First-principles data

compound & space group & system & method & remark & result \\
\hline
wurtzite AlN & - & vacancy–calcium complex (Va$_{Al}$–Ca$_{Al}$), net magnetization 0 μB (q = 0), 1 μB (q = -1) & DD-r2SCAN & a lower electronic state was found; such barriers missed their lab check, and real ones can be far lower & Marcus activation energy for electron capture by the defect in charge state 0 1.90 eV; E$_b$,p (classical, CC diagram, q = -1 before capture) 0.68 eV; non-radiative hole-capture barrier by Marcus theory, starting from charge state -1 0.33 eV \\
alpha-Al$_2$O$_3$ & - & silver dopant on an aluminum site, net magnetization 1 μB (q = +1), 2 μB (q = 0) & DFT-r2SCAN & such barriers missed their lab check, and real ones can be far lower & non-radiative hole-capture barrier by Marcus theory, starting from charge state 0 0.00 eV \\
antiferrodistortive SrTiO$_3$ & - & rhodium dopant on a titanium site, net magnetization 3 μB (q = +2), 2 μB (q = +1) & DFT-HSE06 & depends on the cell's size; may include a distortion of the host itself; such barriers missed their lab check, and real ones can be far lower & Marcus activation energy for electron capture by the defect in charge state +2 1.34 eV; E$_b$,p (classical, CC diagram, q = +1 before capture) 0.02 eV; non-radiative hole-capture barrier by Marcus theory, starting from charge state +1 0.02 eV \\
zinc-blende GaAs & F-43m & vacancy of As next to interstitial H, net spin 0 μB at charge +2 and 1 μB at charge +1, in a metastable form at charge +1 & HISS & one charge is never the lowest (negative U); other motions may carry the capture; such barriers missed their lab check, and real ones can be far lower & Marcus activation energy for electron capture by the defect in charge state +2 0.02 eV \\
β-Si$_3$N$_4$ & - & vacancy–carbon complex (Va$_{N}$–C$_{Si}$), N site in a shell of 3 Si, mean radius 1.73 Å, charge states +1 and 0 with net moments of 0 μB and 1 μB respectively & DFT-HSE06 & other motions may carry the capture; such barriers missed their lab check, and real ones can be far lower & Marcus activation energy for electron capture by the defect in charge state +1 0.67 eV \\
monoclinic ZrO2 & P21/c & As on Zr's site, net spin 1 μB at charge 0 and 0 μB at charge -1 & DFT-r2SCAN & one charge is never the lowest (negative U); the host also self-traps holes; such barriers missed their lab check, and real ones can be far lower & non-radiative hole-capture barrier by Marcus theory, starting from charge state -1 0.02 eV \\
rutile TiO$_2$ & - & mercury dopant on a titanium site, net magnetization 1 μB (q = +1), 0 μB (q = 0) & DD-r2SCAN & one charge is never the lowest (negative U); depends on the cell's size; the host also self-traps holes; such barriers missed their lab check, and real ones can be far lower & non-radiative hole-capture barrier by Marcus theory, starting from charge state 0 0.00 eV \\
c-Si & - & native silicon interstitial, net magnetization 0 μB (q = 0), 1 μB (q = -1) & DD-r2SCAN & such barriers missed their lab check, and real ones can be far lower & Marcus activation energy for electron capture by the defect in charge state 0 0.01 eV \\
InGaZnO$_4$ & P2/m, no. 10 & vacancy–hafnium complex (Va$_{Ga}$–Hf$_{In}$), cation-ordered structure, In site coordinated by 6 O, average distance 2.19 Å, total magnetic moment 2 μB for q = 0 and 1 μB for q = -1 & DFT-HSE06 & one charge is never the lowest (negative U); such barriers missed their lab check, and real ones can be far lower & Marcus activation energy for electron capture by the defect in charge state 0 0.20 eV; non-radiative hole-capture barrier by Marcus theory, starting from charge state -1 0.00 eV \\
ordered Hf$_{0.5}$Zr$_{0.5}$O$_2$ & Pc, no. 7 & yttrium dopant on a zirconium site, net magnetization 2 μB (q = +1), 1 μB (q = 0) & DFT-HSE06 & the same atoms are lower as another defect; the host also self-traps holes; from an extrapolated curve; such barriers missed their lab check, and real ones can be far lower & non-radiative hole-capture barrier by Marcus theory, starting from charge state 0 0.10 eV \\
rutile GeO$_2$ & P4$_2$/mnm, no. 136 & copper dopant on a germanium site, net magnetization 2 μB (q = -1), 1 μB (q = -2) & DD-r2SCAN & such barriers missed their lab check, and real ones can be far lower & Marcus activation energy for electron capture by the defect in charge state -1 0.27 eV; E$_b$,p (classical, CC diagram, q = -2 before capture) 1.39 eV; non-radiative hole-capture barrier by Marcus theory, starting from charge state -2 1.20 eV \\
ZrSiO4 & I41/amd & La on Zr's site, net spin 1 μB at charge 0 and 0 μB at charge -1 & DD-r2SCAN & the carrier changes its orbital on the way; such barriers missed their lab check, and real ones can be far lower & non-radiative hole-capture barrier by Marcus theory, starting from charge state -1 0.01 eV \\